DFT results

TM run on SnAuSb2 [Cmmm], at a pressure of 0.5 GPa finished: avg. Fermi velocity vF = 9.407 10⁵ m/s
GGA-PBEsol run on Pd2VNb [P4/mmm] (remark: doubtful) finished: avg. Fermi velocity vF = 3.996 10⁵ m/s
HSE06+D3(BJ) run on lanthanum dibromide (LaBr2) [R3m], +2.4% (0001) biaxial strain finished: avg. Fermi velocity vF = 1.474 10⁵ m/s, ΔE vs. the undeformed cell = 6.991 meV/atom, ⟨σ∥⟩ (tension positive) = 1.416 GPa
rSCAN run on NbHfC2 [R-3m], +2% (11-20) biaxial strain finished: avg. Fermi velocity vF = 6.338 10⁵ m/s